Au5Cu3 (P4/mmm) was studied in EAM (force field), where its bulk modulus equals 140 GPa.
MnCoPd2Ni8 (I4mm) was studied in hybrid DFT (HSE06), where its density of states within about 0.4 eV of the Fermi level equals 0.382 states/eV per atom, its spin polarisation near the Fermi level equals -38.24 % and its largest spin moment on one atom equals 4.030 μB.